Calculated properties

## La4S2Br3 in P-3m1
r2SCAN+rVV10 results
ε1 at 633 nm: -4.3
Im(ε) at 633 nm: 3.0

## Ag2Mg3Sc in P6_3/mmc, no. 194
r²SCAN results
ε1 at 633 nm: -4.0
Im(ε) at 633 nm: 12

## Al3Zn4Ag2 in C2/m, no. 12
r²SCAN results
ε1 at 633 nm: -29
Im(ε) at 633 nm: 33

## Rh6Y2BC in Fm-3m, no. 225
r²SCAN results
ε1 at 633 nm: 11
Im(ε) at 633 nm: 25